{"compound": "BN", "space_group": "F-43m, cubic", "system": "Fe_B", "method": "r²SCAN", "distance from the Fe atom to its nearest neighbour, N (charge -1) [Å]": 1.83, "displacement of the Fe atom from the lattice site (charge -1) [Å]": 0.00, "distance from the Fe atom to its nearest neighbour, N (charge -2) [Å]": 1.84, "displacement of the Fe atom from the lattice site (charge -2) [Å]": 0.02}
{"compound": "GaAl7N8", "space_group": "Cm, monoclinic", "system": "Fe_Ga, ordered phase of the alloy", "method": "r²SCAN", "distance from the Fe atom to its nearest neighbour, N (charge +2) [Å]": 1.84, "displacement of the Fe atom from the lattice site (charge +2) [Å]": 0.04, "distance from the Fe atom to its nearest neighbour, N (charge +1) [Å]": 1.87, "displacement of the Fe atom from the lattice site (charge +1) [Å]": 0.01, "distance from the Fe atom to its nearest neighbour, N (charge 0) [Å]": 1.96, "displacement of the Fe atom from the lattice site (charge 0) [Å]": 0.01}